| Compound | System | Functional | Remark | Result |
|---|---|---|---|---|
| ZnEt2 adsorbed on Ru(0001), with a full layer of H in fcc hollows | coverage 0.63 per nm², intact | r2SCAN+rVV10 | not checked against measurements | E_slab+ads − E_slab − E_ads,free -0.63 eV |
| cyclo[CH2CH2CH2CHCH] adsorbed on Si-terminated Mo3Si(110) | - | optB88-vdW//rev-vdW-DF2 | the same calculation in rev-vdW-DF2 missed its lab check | chemisorption or physisorption energy (negative if bound) -0.85 eV; E_f (vs. CH4(g), H2(g)) 3.95 eV |